DFT results

1. wurtzite ZnS, (10-10)-oriented surface, 6.6 Å film: GGA-PBE (remark: doubtful: it includes the strain energy of another functional's geometry) surface energy per unit area 0.37 J m-2
2. PtCuAl4 (P4/mmm), (101)-oriented surface, 6.7 Å film: r²SCAN (remark: doubtful: it includes the strain energy of another functional's geometry) surface energy per unit area 1.29 J m-2
3. chalcopyrite ZnSnP2 (I-42d), (110) surface, 6.0 Å film: SevenNet-0 (machine-learned potential) surface energy per unit area 0.54 J m-2
4. wurtzite ZnO (P63mc), (10-10) surface, 11.4 Å film: PBEsol+D3 (remark: doubtful: it includes the strain energy of another functional's geometry) surface energy per unit area 1.40 J m-2
5. WMo (Imma), (010) surface, 8.9 Å film: GGA-PBE (remark: doubtful: it includes the strain energy of another functional's geometry) surface energy per unit area 3.10 J m-2
6. CaC2-II (C2/c), (010)-oriented surface, 8.2 Å film: GGA-PBEsol surface energy per unit area 0.92 J m-2
7. Mg3Au (P6_3/mmc), (0001)-oriented surface, 12.8 Å film: GGA-PBEsol (remark: doubtful: it includes the strain energy of another functional's geometry) surface energy per unit area 0.96 J m-2
8. CsBrF6 (R-3), (11-20)-oriented surface, 11.9 Å film: PBE+D3 (remark: doubtful: it includes the strain energy of another functional's geometry) surface energy per unit area 0.16 J m-2
9. InGaMgO4 (R3m), (11-20)-oriented surface, 5.0 Å film: r²SCAN (remark: doubtful: it includes the strain energy of another functional's geometry) surface energy per unit area 1.39 J m-2
10. CaF2-type CoSi2, (111)-oriented surface, 18.4 Å film: WC (remark: doubtful: it includes the strain energy of another functional's geometry) surface energy per unit area 1.68 J m-2
11. RhCo2 (Immm), (001)-oriented surface, 3.8 Å film: GGA-PBEsol surface energy per unit area 2.71 J m-2
12. Cs2GeCl6 (Fm-3m), (111)-oriented surface, 11.8 Å film: GGA-PBEsol surface energy per unit area 0.07 J m-2
13. hcp Ag (P6_3/mmc), (0001)-oriented surface, 7.1 Å film: LDA surface energy per unit area 1.19 J m-2; vs measured: Ag (Fm-3m): mean surface energy 1.14 J/m²
14. BaCu (P63/mmc), (10-10) surface, 7.8 Å film: GGA-PBE surface energy per unit area 0.57 J m-2
15. Mg4Sb2O (I4/mmm), (001)-oriented surface, 21.6 Å film: vdW-DF (remark: doubtful: it includes the strain energy of another functional's geometry) surface energy per unit area 0.46 J m-2
16. alpha-CuInSe2, (110)-oriented surface, 6.1 Å film: GGA-PBE (remark: doubtful: it includes the strain energy of another functional's geometry) surface energy per unit area 0.38 J m-2